{"compound": "orthorhombic Au4Pd3Mn", "space_group": "Immm", "method": "DFT (PBEsol)", "formation energy [eV per atom]": -0.1}
{"compound": "orthorhombic H5PCl2", "space_group": "Imm2", "method": "HSE06+D3(BJ)", "formation energy [eV per atom]": -0.3}
{"compound": "Ti2NiZn5", "space_group": "I4/mmm", "method": "MACE-MPA-0 (machine-learned potential)", "formation energy [eV per atom]": -0.2}
{"compound": "Sr2MgSe3", "space_group": "P-3m1", "method": "DFT-LDA", "formation energy [eV per atom]": -1.8}
{"compound": "MgLi2SnS4", "space_group": "I-42m", "method": "PBEsol+D3", "remark": "doubtful: it includes the strain energy of another functional's geometry", "formation energy [eV per atom]": -1.1}
{"compound": "orthorhombic BiLi2SbS2Cl4", "space_group": "Amm2", "method": "rev-vdW-DF2", "formation energy [eV per atom]": -1.2}
{"compound": "cubic InLa6Se8", "space_group": "Fm-3m", "method": "MS-PBEl", "formation energy [eV per atom]": -1.8}
{"compound": "rhombohedral BiTiBa2Se6", "space_group": "R-3", "method": "HSE06 hybrid DFT", "remark": "doubtful: it includes the strain energy of another functional's geometry", "formation energy [eV per atom]": -1.3}